r2SCAN+rVV10 gives a surface Al atom (bonded to 5 O, and to Cl of the adsorbate; 1.7 Å below the adsorbate-free surface's top heavy atom; one of 2 alike) beside intact adsorbed HfCl4 on hydroxylated α-Al$_2$O$_3$(1$\bar{1}$02) surface with 4.1 terminal and 4.1 bridging OH groups per nm² (at a coverage of 0.82/nm²) (remark: a bond of the surface opens) a shortest bond length Al-O of 1.77 Å, a longest bond length Al-O of 2.00 Å and a bond length Al-Cl (to the adsorbate) of 2.29 Å.